crystal & symmetry & case & theory & result \\
\hline
Mg3Nb2O8 & C2/m & - & r²SCAN & specific isochoric heat capacity c$_{v}$ at T = 298 K 0.616 kJ/(kg K) \\
Ba$_{2}$SnTe$_{3}$ & C2/c, #15 & n-type carriers & r2SCAN + spin-orbit coupling & S at carrier concentration 1e+18 cm⁻³ and T = 900 K -683 μV/K; S at carrier concentration 1e+19 cm⁻³ and T = 900 K -485 μV/K; S at carrier concentration 1e+20 cm⁻³ and T = 900 K -290 μV/K; S at carrier concentration 1e+21 cm⁻³ and T = 900 K -118 μV/K \\
ZrMo2O8 & P-3m1 & electrons & HSE06 + spin-orbit coupling & S at carrier concentration 1e+18 cm⁻³ and T = 900 K -732 μV/K; S at carrier concentration 1e+19 cm⁻³ and T = 900 K -534 μV/K; S at carrier concentration 1e+20 cm⁻³ and T = 900 K -337 μV/K; S at carrier concentration 1e+21 cm⁻³ and T = 900 K -152 μV/K \\
KCeGeSe$_{4}$ & P2$_{1}$, #4 & - & r2SCAN+rVV10 & net spin moment 0.1 μ_B/atom \\